GdIr4Zn [P-6m2, no. 187] was studied in r2SCAN, where its ΔHf equals -0.5 eV atom⁻¹.